Simulation summary

GaAlNP in R3m, Si substituting for Al, 1 in 7 by GGA-PBEsol → near-Fermi-level density of states (DOS, window half-width ≈ 0.4 eV) 0.198 states/eV per atom
elemental selenium in C2, substitutional bismuth dopant (site 1 of 2), biaxial ε_∥ = +2% on (11-20), 4.17% Bi by GGA-PBEsol → a-axis length 7.172 Å, b lattice parameter 3.971 Å, c-axis lattice parameter 5.239 Å, mean dopant–neighbour distance over the 2 closest atoms 2.761 Å, relative variation of the volume per atom 0.651 %
InGa2Al2N5 in Cm, neutral vacant nitrogen site (next to 4 Al), supercell size: 30 atoms, reference: pure elements by LDA (remark: doubtful: it includes the strain energy of another functional's geometry) → formation energy E_f 5.81 eV
TiGaAl in I41md, neutral Ti vacancy (next to 6 Al, 4 Ga and 2 Ti), 24-atom cell, from the pure elements by SevenNet-l3i5 (machine-learned potential) → formation energy E_f 1.79 eV
CdZn5S6 in P3m1, neutral vacant zinc site (site 2 of 5), simulation box of 36 atoms by GGA-PBEsol (remark: doubtful: the moment doesn't fit the electron count, so bands are partly filled on this k-mesh) → total spin moment m_s of the cell 0.761 Bohr magnetons, highest spin magnetic moment among all atomic sites 0.067 Bohr magnetons
Ba2ZrTiO6 in Fm-3m, N substituting for O, 8.33% N by GGA-PBE → total spin moment m_s of the cell 1 Bohr magnetons, highest spin magnetic moment among all atomic sites 0.537 Bohr magnetons
GeHf2N4 in Pm by GGA-PBE (remark: doubtful: it includes the strain energy of another functional's geometry) → E_f -0.95 eV per atom
YPdAl in P31m, zinc atom occupying a palladium lattice site (9-fold site), on 1 of 9 sublattice sites by GGA-PBEsol → near-Fermi-level density of states (DOS, window half-width ≈ 0.4 eV) 0.664 states/eV per atom